At the r²SCAN level, AcAlSeO6 (space group P312) shows an energy of formation of -2.35 eV per atom. At the r²SCAN level, Sr2Au3Al (space group Pmm2) shows a mean Bader charge (Sr) of 1.43 e, a mean Bader charge (Au) of -1.32 e and a mean Bader charge (Al) of 1.11 e. At the r²SCAN level, cubic Fe4VY (space group No. 216) shows a site moments (Y) of -0.35 μB, a site moments (V) of -2.70 μB and a site moments (Fe) of 2.61 μB. At the r²SCAN level, orthorhombic RhNi2Hf3 (space group No. 65) shows a mean Bader basin volume (Hf) of 14.0 Å³, a mean Bader basin volume (Ni) of 17.6 Å³ and a mean Bader basin volume (Rh) of 20.8 Å³.